First-principles data

We ran DFT (r2SCAN) on the (010) facet of FeMnGe (space group #59) (thickness t = 3.8 Å) and found that its nearest-neighbor distance averaged over all atoms is 2.471 Å, its slab thickness d between the centres of the outermost atoms is 2.417 Å and its minimum interatomic distance is 2.370 Å.
We ran SevenNet-0 (machine-learned potential) on a neutral Sc vacancy in ScPdGa (space group P-6m2) (36-atom cell, from the pure elements) and found that its defect formation enthalpy ΔHf is 2.25 eV.
When CrCo3 (space group P4/mmm) is calculated with DFT (r2SCAN), the density of states within about 0.4 eV of the Fermi energy is 0.908 states/eV per atom, the spin polarization near the Fermi level is -24.96 % and the maximum spin magnetic moment on a single atom is 1.931 μ_B.
When a (110) film of CoFe (about 8 Å thick, with Pt for the outermost Fe) is calculated with DFT (PBEsol), the electron work function is 5.32 eV.